Calculated properties

- SrMn3O6 (R3): r²SCAN mean atomic volume 11 Å^3/atom
- Ca2Ni3 (P-3m1): r²SCAN magnetization M 0.0 μB/atom